B2 ScMg; RPBE (remark: doubtful: it includes the strain energy of another functional's geometry); enthalpy of formation -0.03 eV/atom
anticotunnite rubidium sulfide; RPBE (remark: doubtful: it includes the strain energy of another functional's geometry); enthalpy of formation -0.87 eV/atom [lab value: Rb2S (Fm-3m): formation enthalpy = -83.2 kcal/mol (298 K)]